DFT results

## Ba2YCrO6 (Fm-3m)
r2SCAN+U results
300 K effective density of valence-band states N_V: 7e+20 per cm³
ΔE to next VB (same spin): 0.35 eV
absolute VBM↑–VBM↓ separation: 0.35 eV

## LiBa4Pu3O12 (C2/m)
r²SCAN results
300 K effective density of valence-band states N_V: 8.3e+19 per cm³
ΔE to next VB (same spin): 0.19 eV
absolute VBM↑–VBM↓ separation: 0.19 eV

## Fr2AgCmF6 (Fm-3m)
r²SCAN results
300 K effective density of valence-band states N_V: 6.3e+20 per cm³
ΔE to next VB (same spin): 0.00 eV
absolute VBM↑–VBM↓ separation: 0.39 eV

## EuMoO4F (P21/c)
r²SCAN results
300 K effective density of valence-band states N_V: 8.8e+20 per cm³
ΔE to next VB (same spin): 0.00 eV
absolute VBM↑–VBM↓ separation: 0.23 eV